When Mg$_{2}$PdCd$_{2}$(211) surface (I4/mmm, tetragonal) is calculated with r2SCAN, the surface energy per unit area is 0.89 J m-2.
We ran r2SCAN on Co$_{3}$Pd(10$\bar{1}$1) surface (P6$_{3}$/mmc, hexagonal) and found that its surface energy per unit area is 2.26 J m-2.
We ran r2SCAN on Ta$_{4}$Ni$_{3}$(10$\bar{1}$1) surface (P6/mmm, hexagonal) (nonmagnetic calculation) and found that its surface energy per unit area is 2.72 J m-2.
We ran r2SCAN on Mg$_{2}$Cu(001) surface (Fddd, orthorhombic) and found that its surface energy per unit area is 1.08 J m-2.